Simulation summary

a-InGaZnO4 (low density, 5.24 g/cc), In atom (bonded to 5 O at 2.05 to 2.20 Å) (the higher in coupling of 2 such), defect-free quenched configuration #1 | r2SCAN with semicore states (remark: such values missed their lab check, which had only other elements; a learned potential made the glass) | ¹¹⁵In quadrupolar coupling constant C_Q 194 MHz
amorphous oxide with a metal composition of In:Ga:Zn = 2:1:1, In atom (bonded to 4 O and 1 H; to 6 O without the defect; 1.82 Å from the defect) at an O vacancy holding one H (charge -1; as H on metal; the missing O was bonded to 3 In and 1 Zn; nearest metals Ga at 1.6 Å, In at 1.7 Å, In at 2.4 Å, Zn at 3.0 Å and In at 3.6 Å) | DFT-r2SCAN (remark: such values missed their lab check, which had only other elements; a learned potential made the glass; metals trap two of the electrons, and in HSE06 such forms are almost never as stable as charge +1) | ¹¹⁵In quadrupolar coupling constant C_Q -140 MHz | η_Q 0.65